Relaxed structures from a DFT study of AlP (F-43m); in tension along [111]

They can include metastable forms, forms that only their symmetry keeps from distorting, and reference structures, such as a clean host or a free molecule. Many lattices were held, and may come from another functional.

The crystal (AlP), relaxed in r2SCAN with its tensile strain held at 1% and its other strains free:
{"group": "R3m", "cell": {"a": 3.863, "c": 9.576}, "sites": [["Al", "3a", 0, 0, 0.0005], ["P", "3a", 0, 0, 0.2495]]}

The crystal (AlP), relaxed in r2SCAN with its tensile strain held at 2.5% and its other strains free:
{"group": "R3m", "cell": {"a": 3.852, "c": 9.718}, "sites": [["Al", "3a", 0, 0, 0.9987], ["P", "3a", 0, 0, 0.7513]]}

The crystal (AlP), relaxed in r2SCAN with its tensile strain held at 5% and its other strains free:
{"group": "R3m", "cell": {"a": 3.836, "c": 9.955}, "sites": [["Al", "3a", 0, 0, 0.0022], ["P", "3a", 0, 0, 0.2478]]}

The crystal (AlP), relaxed in r2SCAN with its tensile strain held at 7.5% and its other strains free:
{"group": "R3m", "cell": {"a": 3.822, "c": 10.192}, "sites": [["Al", "3a", 0, 0, 0.9972], ["P", "3a", 0, 0, 0.7528]]}

The crystal (AlP), relaxed in r2SCAN with its tensile strain held at 10% and its other strains free:
{"group": "R3m", "cell": {"a": 3.811, "c": 10.429}, "sites": [["Al", "3a", 0, 0, 0.0029], ["P", "3a", 0, 0, 0.2471]]}

The crystal (AlP), relaxed in r2SCAN with its tensile strain held at 12.5% and its other strains free:
{"group": "R3m", "cell": {"a": 3.804, "c": 10.666}, "sites": [["Al", "3a", 0, 0, 0.0026], ["P", "3a", 0, 0, 0.2474]]}

The crystal (AlP), relaxed in r2SCAN with its tensile strain held at 15% and its other strains free:
{"group": "R3m", "cell": {"a": 3.799, "c": 10.904}, "sites": [["Al", "3a", 0, 0, 0.9983], ["P", "3a", 0, 0, 0.7517]]}

The crystal (AlP), relaxed in r2SCAN with its tensile strain held at 20% and its other strains free:
{"group": "R3m", "cell": {"a": 3.8, "c": 11.378}, "sites": [["Al", "3a", 0, 0, 0.9983], ["P", "3a", 0, 0, 0.2517]]}

The crystal (AlP), relaxed in r2SCAN with its tensile strain held at 17.5% and its other strains free:
{"group": "R3m", "cell": {"a": 3.798, "c": 11.141}, "sites": [["Al", "3a", 0, 0, 0.9997], ["P", "3a", 0, 0, 0.7503]]}

The crystal (AlP), relaxed in PBEsol with its tensile strain held at 1% and its other strains free:
{"group": "R3m", "cell": {"a": 3.861, "c": 9.573}, "sites": [["Al", "3a", 0, 0, 0.9994], ["P", "3a", 0, 0, 0.7506]]}

The crystal (AlP), relaxed in PBEsol with its tensile strain held at 2.5% and its other strains free:
{"group": "R3m", "cell": {"a": 3.849, "c": 9.716}, "sites": [["Al", "3a", 0, 0, 0.0014], ["P", "3a", 0, 0, 0.2486]]}

The crystal (AlP), relaxed in PBEsol with its tensile strain held at 5% and its other strains free:
{"group": "R3m", "cell": {"a": 3.831, "c": 9.953}, "sites": [["Al", "3a", 0, 0, 0.0024], ["P", "3a", 0, 0, 0.2476]]}

The crystal (AlP), relaxed in PBEsol with its tensile strain held at 7.5% and its other strains free:
{"group": "R3m", "cell": {"a": 3.816, "c": 10.189}, "sites": [["Al", "3a", 0, 0, 0.9969], ["P", "3a", 0, 0, 0.7531]]}

The crystal (AlP), relaxed in PBEsol with its tensile strain held at 10% and its other strains free:
{"group": "R3m", "cell": {"a": 3.803, "c": 10.426}, "sites": [["Al", "3a", 0, 0, 0.0034], ["P", "3a", 0, 0, 0.2466]]}

The crystal (AlP), relaxed in PBEsol with its tensile strain held at 12.5% and its other strains free:
{"group": "R3m", "cell": {"a": 3.794, "c": 10.663}, "sites": [["Al", "3a", 0, 0, 0.9967], ["P", "3a", 0, 0, 0.7533]]}

The crystal (AlP), relaxed in PBEsol with its tensile strain held at 15% and its other strains free:
{"group": "R3m", "cell": {"a": 3.788, "c": 10.9}, "sites": [["Al", "3a", 0, 0, 0.0027], ["P", "3a", 0, 0, 0.2473]]}

The crystal (AlP), relaxed in PBEsol with its tensile strain held at 20% and its other strains free:
{"group": "R3m", "cell": {"a": 3.787, "c": 11.374}, "sites": [["Al", "3a", 0, 0, 0.9998], ["P", "3a", 0, 0, 0.2502]]}

The crystal (AlP), relaxed in PBEsol with its tensile strain held at 22.5% and its other strains free:
{"group": "R3m", "cell": {"a": 3.792, "c": 11.611}, "sites": [["Al", "3a", 0, 0, 0.0025], ["P", "3a", 0, 0, 0.7475]]}

The crystal (AlP), relaxed in PBEsol with its tensile strain held at 17.5% and its other strains free:
{"group": "R3m", "cell": {"a": 3.786, "c": 11.137}, "sites": [["Al", "3a", 0, 0, 0.9985], ["P", "3a", 0, 0, 0.7515]]}

The crystal (AlP), relaxed in RPBE with its tensile strain held at 1% and its other strains free:
{"group": "R3m", "cell": {"a": 3.91, "c": 9.692}, "sites": [["Al", "3a", 0, 0, 0.0005], ["P", "3a", 0, 0, 0.2495]]}

The crystal (AlP), relaxed in RPBE with its tensile strain held at 2.5% and its other strains free:
{"group": "R3m", "cell": {"a": 3.9, "c": 9.836}, "sites": [["Al", "3a", 0, 0, 0.9988], ["P", "3a", 0, 0, 0.7512]]}

The crystal (AlP), relaxed in RPBE with its tensile strain held at 5% and its other strains free:
{"group": "R3m", "cell": {"a": 3.884, "c": 10.076}, "sites": [["Al", "3a", 0, 0, 0.998], ["P", "3a", 0, 0, 0.752]]}

The crystal (AlP), relaxed in RPBE with its tensile strain held at 7.5% and its other strains free:
{"group": "R3m", "cell": {"a": 3.871, "c": 10.316}, "sites": [["Al", "3a", 0, 0, 0.0025], ["P", "3a", 0, 0, 0.2475]]}

The crystal (AlP), relaxed in RPBE with its tensile strain held at 10% and its other strains free:
{"group": "R3m", "cell": {"a": 3.861, "c": 10.556}, "sites": [["Al", "3a", 0, 0, 0.0026], ["P", "3a", 0, 0, 0.2474]]}

The crystal (AlP), relaxed in RPBE with its tensile strain held at 12.5% and its other strains free:
{"group": "R3m", "cell": {"a": 3.854, "c": 10.796}, "sites": [["Al", "3a", 0, 0, 0.0021], ["P", "3a", 0, 0, 0.2479]]}

The crystal (AlP), relaxed in RPBE with its tensile strain held at 15% and its other strains free:
{"group": "R3m", "cell": {"a": 3.85, "c": 11.035}, "sites": [["Al", "3a", 0, 0, 0.9989], ["P", "3a", 0, 0, 0.7511]]}

The crystal (AlP), relaxed in RPBE with its tensile strain held at 17.5% and its other strains free:
{"group": "R3m", "cell": {"a": 3.849, "c": 11.275}, "sites": [["Al", "3a", 0, 0, 0.9996], ["P", "3a", 0, 0, 0.2504]]}

The crystal (AlP), relaxed in RPBE with its tensile strain held at 20% and its other strains free:
{"group": "R3m", "cell": {"a": 3.853, "c": 11.515}, "sites": [["Al", "3a", 0, 0, 0.9974], ["P", "3a", 0, 0, 0.2526]]}

The crystal (AlP), relaxed in RPBE with its tensile strain held at 18.75% and its other strains free:
{"group": "R3m", "cell": {"a": 3.851, "c": 11.395}, "sites": [["Al", "3a", 0, 0, 0.9985], ["P", "3a", 0, 0, 0.2515]]}

The crystal (AlP), relaxed in RPBE with its tensile strain held at 16.43% and its other strains free:
{"group": "R3m", "cell": {"a": 3.85, "c": 11.173}, "sites": [["Al", "3a", 0, 0, 0.9998], ["P", "3a", 0, 0, 0.7502]]}
